Calculations on Ba$_{\mathrm{Ti}}$ in rutile (TiO$_2$) with HSE06 yield a closest barium–oxygen distance, charge state 0 of 2.37 Å, a Ba off-site displacement, q = 0 of 0.64 Å, a closest barium–oxygen distance, charge state -2 of 2.33 Å and a Ba off-site displacement, q = -2 of 0.33 Å.
Calculations on Ba$_{\mathrm{In}}$ in ZnInGaO$_4$ (space group R3m) with r²SCAN yield a closest barium–oxygen distance, charge state 0 of 2.42 Å, a Ba off-site displacement, q = 0 of 0.42 Å, a closest barium–oxygen distance, charge state -1 of 2.49 Å and a Ba off-site displacement, q = -1 of 0.48 Å.
With HSE06, we obtain for Ba$_{\mathrm{Hf}}$ in monoclinic HfO$_2$ (remark: this charge state isn't settled) a closest barium–oxygen distance, charge state +4 of 2.37 Å, a Ba off-site displacement, q = +4 of 0.65 Å, a closest barium–oxygen distance, charge state +2 of 2.38 Å, a Ba off-site displacement, q = +2 of 0.88 Å, a closest barium–oxygen distance, charge state 0 of 2.34 Å and a Ba off-site displacement, q = 0 of 0.34 Å.
Calculations on Ba$_{\mathrm{Zn}}$ in wurtzite ZnO with DD-RSH-CAM (remark: this charge state isn't settled) yield a closest barium–oxygen distance, charge state +2 of 2.37 Å, a Ba off-site displacement, q = +2 of 0.82 Å, a closest barium–oxygen distance, charge state 0 of 2.37 Å and a Ba off-site displacement, q = 0 of 0.12 Å.
With DD-RSH-CAM, we obtain for Ba on Mg's site in MgO (space group Fm-3m) a closest barium–oxygen distance, charge state 0 of 2.37 Å and a Ba off-site displacement, q = 0 of 0.00 Å.
Calculations on Ba$_{\mathrm{Cu}}$ in cuprite Cu$_2$O with r²SCAN yield a closest barium–oxygen distance, charge state +1 of 2.48 Å and a Ba off-site displacement, q = +1 of 0.66 Å.
Calculations on Ba$_{\mathrm{Zr}}$ in orthorhombic PbZrO$_3$ with HSE06 (remark: this charge state isn't settled) yield a closest barium–oxygen distance, charge state -2 of 2.41 Å and a Ba off-site displacement, q = -2 of 0.37 Å.